Computed values

Calculations on Vac_{O} in wurtzite BeO (total magnetic moment 0 μB for q = +2 and 1 μB for q = +1) with r²SCAN + one-dimensional multiphonon theory with HSE06 coupling (remark: other routes probably dominate; such values missed their lab check badly, and real capture can be far faster) yield a σ_n(T = 300 K) for direct multiphonon capture of an electron at a defect of charge +2 of 1.7e-23 cm². Calculations on the reaction C2H4* → 2 CH2* on Ir(100) with harmonic transition-state theory on rev-vdW-DF2 (remark: this method missed its lab check on barriers) yield a log10 k_f(200 °C) in s⁻¹ of 1.7, a log10 k_f(300 °C) in s⁻¹ of 3.7, a log10 k_f(400 °C) in s⁻¹ of 5.1, a 300 °C reverse rate constant per site at unit coverages, log10(k/s⁻¹) of 3.1 and a log10 of the reaction probability per gas-surface collision at 300 °C of 0.0. With HSE06 on r²SCAN geometries, we obtain for an O atom (bonded to 3 In and 1 Zn; 3.31 Å from the defect) at an O vacancy (charge +2; the missing O was bonded to 3 In; nearest metals In at 2.3 Å, In at 2.4 Å, In at 2.5 Å, Zn at 3.2 Å and In at 3.4 Å) in non-crystalline In–Ga–Zn oxide with [In]:[Ga]:[Zn] = 2:1:2 (remark: such values missed their lab check; a learned potential made the glass; includes a lasting rearrangement of the glass) a NQCC C_Q for ¹⁷O of 2.27 MHz. Calculations on Fe_{Zr} in monoclinic ZrO₂ (P2₁/c) (total magnetic moment 5 μB for q = +1 and 4 μB for q = 0) with HISS (remark: the spin is unsure; a lower electronic state was found; the host also self-traps holes; such barriers missed their lab check, and real ones can be far lower) yield a height of the crossing point above the initial-state minimum in the configuration coordinate diagram, hole capture at q = 0 of 0.00 eV and a Marcus-theory energy barrier to hole capture, initial charge 0 of 0.00 eV.